Simulation summary

With r2SCAN, we obtain for PdCu3Au (Cm) an a-axis length of 8.277 Å, a b lattice parameter of 3.818 Å, a c lattice constant of 5.856 Å, a crystallographic density D_x of 12.15 g cm⁻³, an average nearest-neighbour interatomic distance of 2.597 Å and a β (conventional cell) of 133.1 °.
Calculations on SnGe3 (R3m) (at 1.5 GPa) with PET-OMat-S (machine-learned potential) yield a volume of 26.3 Å^3/atom.
With SCAN+rVV10, we obtain for ScCoTiSi2 (C2/m) ((100) in-plane biaxial strain of +2%) a density of states within about 0.2 eV of the Fermi energy of 0.567 states/eV per atom.
Calculations on HfMoW2Si4 (Pmmm) with HSE06 (remark: doubtful: it includes the strain energy of another functional's geometry) yield a formation enthalpy of 0.02 eV per atom.
Calculations on ZrGeO4 (P4/nbm) with r2SCAN+D3(BJ) yield an electron effective mass of 1.19 m0.
With MACE-MPA-0 (machine-learned potential), we obtain for HfZrVN2 (Cm) a modulus of rigidity (Hill average) of 108.0 GPa, a Hill-averaged Young's modulus of 278.2 GPa, a Voigt-Reuss-Hill Poisson ratio ν_VRH of 0.289, a polycrystalline longitudinal sound velocity of 6.355 km/s, a shear sound speed (polycrystalline) of 3.464 km/s and a θ_D from elastic constants of 490.9 K.
Calculations on Mg2NaAlSe4 (I-42m) (fixed Mg2AgAlSe4 cell) with WC yield a computed direct gap E_g,dir of 2.774 eV.
With r2SCAN, we obtain for NbNi2 (Fd-3m) ((001) in-plane biaxial strain of +1.6%) a density of states within about 0.2 eV of the Fermi energy of 1.652 states/eV per atom, a strain energy E_s of 5.510 meV/atom and a mean in-plane stress (negative in compression) of 4.636 GPa.
With PBEsol, we obtain for Pb4SnSTe4 (I4mm) a volume of 31.5 Å^3/atom.
Calculations on C6HBr2N3O6 (C2) (at 1.5 GPa) with HSE06+D3 (remark: doubtful) yield a hole eff. mass (directional harmonic avg.) of 2.681 m0.
With revTPSS, we obtain for ScAgAlSn (Pmmm) a density of states within about 0.2 eV of the Fermi energy of 0.331 states/eV per atom and an average v_F of 7.438 10⁵ m/s.
With PBEsol, we obtain for Ca2PdAu3In2 (P3m1) (at 4 GPa) a density of states within about 0.2 eV of the Fermi energy of 0.466 states/eV per atom.
With PBEsol+DMFT, we obtain for YCoGa5 (P4/mmm) a largest long-lived d-shell local moment in the paramagnetic state of 0.070 μB, a max. instantaneous d moment of 1.368 μB and a quasiparticle mass renormalization of 1.107.
Calculations on LaBiO3 (P-3m1) with MACE-MPA-0 (machine-learned potential) yield a formation enthalpy of -2.48 eV per atom.
Calculations on ZrTiSn2Se2 (P4mm) with HSE06 yield a density of states within about 0.2 eV of the Fermi energy of 0.219 states/eV per atom.
With evGW@r2SCAN, we obtain for Rb2TeO2F4 (I4/m) (uniaxially strained by -2.25% along [100]) a computed direct gap E_g,dir of 8.520 eV and a median energy of optical transitions of 18.81 eV.
With r2SCAN, we obtain for Pd3PtTe6 (R3m) (remark: doubtful: it includes the strain energy of another functional's geometry) a formation enthalpy of -0.34 eV per atom.
Calculations on Ni4V2Ge5 (Ibam) with r2SCAN yield a volume of 13.6 Å^3/atom.
With MACE-MPA-0 (machine-learned potential), we obtain for Bi2Sn3P6 (R3m) a formation enthalpy of 0.08 eV per atom.
With PBEsol, we obtain for Mg2ZnHgSe4 (Cm) (uniaxially strained by -1% along [100]) a strain energy E_s of 0.507 meV/atom and a uniaxial stress (+ tensile, − compressive) of -0.597 GPa.
With r2SCAN+rVV10, we obtain for Ta4Ni3 (P6/mmm) a volume of 14.4 Å^3/atom.
With rSCAN, we obtain for Tl2NbBr2I4 (I4/mmm) (remark: doubtful: it includes the strain energy of another functional's geometry) a formation enthalpy of -0.89 eV per atom.
With r2SCAN+D3(BJ), we obtain for C3H5As3O8 (Cmc2_1) a computed direct gap E_g,dir of 2.626 eV.
Calculations on C2H8MgN2O4S2 (P21/c) (at 4 GPa) with r2SCAN+rVV10 yield a computed direct gap E_g,dir of 4.506 eV.